First-principles data

We ran HSE06 on r2SCAN geometries on an O atom (neighbours Ga at 1.84 Å (which has 4 O), Zn at 1.94 Å (4 O), In at 2.14 Å (6 O); 3.08 Å from the defect) at an O vacancy (charge +2; the missing O was bonded to 1 Ga and 2 Zn; nearest metals Ga at 2.0 Å, Zn at 2.1 Å, Zn at 2.7 Å, Ga at 3.1 Å and Ga at 3.1 Å) in a-InGaZnO4 (cooling rate 3 K/ps) (remark: such values missed their lab check; a learned potential made the glass; the structure isn't a minimum in HSE06; includes a lasting rearrangement of the glass) and found that its ¹⁷O quadrupole coupling constant (C_Q) is 4.59 MHz and its quadrupolar asymmetry is 0.35.